{"formula": "wurtzite aluminum nitride", "case": "Fe-for-Al substitution, charge 0, spin 5/2, about C3v symmetry, nucleus: Fe with 4 N at 1.95 to 1.97 Å, part of the defect and with the most spin", "xc": "r²SCAN on HSE06 geometries", "remark": "transition-metal guests' couplings missed their lab check; the orbital term is left out, and may be large", "A_iso(⁵⁷Fe) [MHz]": -10.8, "anisotropic ⁵⁷Fe hyperfine coupling constant b (A∥ = a + 2b) [MHz]": 0.05}
{"formula": "α-gallium(III) nitride", "case": "Li interstitial paired with a Fe-for-Ga substitution, charge 0, spin 2, about Cs symmetry, nucleus: Fe with 4 N at 1.97 to 2.15 Å and 1 Li at 2.33 Å, part of the defect and with the most spin", "xc": "r²SCAN on HSE06 geometries", "remark": "transition-metal guests' couplings missed their lab check; the orbital term is left out, and may be large", "A_iso(⁵⁷Fe) [MHz]": -7.40, "anisotropic ⁵⁷Fe hyperfine coupling constant b (A∥ = a + 2b) [MHz]": 5.27}